At the r2SCAN level, Ti5P3O (P63/mcm) shows a lightness (L*) of 79, an a* of 2, a colour coordinate b* of 11 and a chroma C* of 11.
According to HSE06, Rb3Tl2PaO6 (P-3m1) has a calculated band gap in the presence of spin-orbit coupling of 0.00 eV.